First-principles data

Formula, Symmetry, Case, Functional, Remark, Result
Pt2Pd7, P-62m, -, EAM (force field), -, mean atomic volume 15.0 Å3/atom
CsAgCl₃, I4/mmm, "neutral silver-on-chlorine antisite defect (5-fold site), 40 atoms per supercell", r2SCAN meta-GGA, -, mean outward NN displacement Δr around the defect 0.017 angstrom; maximum atomic displacement in the host lattice 0.553 angstrom
Mg4Sc5Au, P4/mmm, "Al substituting for Mg (8-fold site), 1 in 16", r2SCAN meta-GGA, -, "unit-cell parameter a 3.532 angstrom; cell length c 17.66 angstrom; doped-site bond distance d_avg, averaged over the 8 nearest neighbours 3.005 angstrom; relative change in volume per atom -1.020 %"
Cu2MnSiS4, I-42m, "(100) surface, 5.3 Å film", PBEsol+DMFT, -, computed E_gap 2.63 eV
Mg₃Pd₂Au₄Zn₃, Imm2, -, HSE06 hybrid DFT, -, mean atomic volume 16.1 Å3/atom
(100) ordered Mg₀.₇₅Zn₀.₂₅O surface, P4/nmm, thickness t = 6.0 Å, r2SCAN meta-GGA, -, ionization energy 4.67 eV
(111) Cs₂PoAt₆ surface, Fm3̄m, thickness t = 6.9 Å, r²SCAN+D3(BJ), -, ionization energy 5.72 eV
Al₃P₂As, P4̄m2, "neutral aluminum vacancy defect (site 1 of 4), 48-atom simulation cell, with respect to the elemental phases", r2SCAN meta-GGA, -, ΔEf 5.44 eV
MgCu₈In₃, P3m1, -, r²SCAN+SOC, -, "near-Fermi-level density of states (DOS, window half-width ≈ 0.4 eV) 0.244 states/eV per atom"
(100) Sc₂Pd₂Ag surface, P4/mbm, thickness t = 14.7 Å, r2SCAN meta-GGA, doubtful, "near-Fermi-level density of states (DOS, window half-width ≈ 0.2 eV) 0.734 states/eV per atom"
MnCoSi₂, P4/mmm, "neutral cobalt-on-silicon antisite defect, 32 atoms per supercell", DFT (PBEsol), -, "near-Fermi-level density of states (DOS, window half-width ≈ 0.4 eV) 0.568 states/eV per atom; degree of spin polarisation around EF -8.43 %; net magnetic moment of the simulation cell (spin only) 1.041 μB; largest atomic spin magnetic moment 0.554 μB"
Ti₂TaW₂N₅, P3m1, "neutral tantalum-on-tungsten antisite defect (site 2 of 2), 40-atom simulation cell, with respect to the elemental phases", MS-B86bl, doubtful: it includes the strain energy of another functional's geometry, ΔEf -2.27 eV